Within r2SCAN+rVV10, the etch step (*N)SiF3 + HCl(g) + H2O(g) → *NH + H2O(g) + SiClF3(g) (HCl breaking the last Si-N back bond, with H2O as the proton's relay; once the site has reacted with 2 HF; the site also has a dative bond) on Si3N4(0001) (β phase) covered by NH2 at 6.0 per nm² and NH at 6.0 per nm² (1.50 nm² cell) (remark: not checked against measurements; a proton is already shared or passed in the adsorbed state; the reference surface relaxed to a lower form) is found to have an E_coads of both molecules before reaction (negative if bound) of -1.72 eV.